According to RS-DDH, low-pressure Mg3BN3 (+1% biaxial strain in the (11-20) plane, other dimensions held) has a calculated smallest direct gap of 3.217 eV.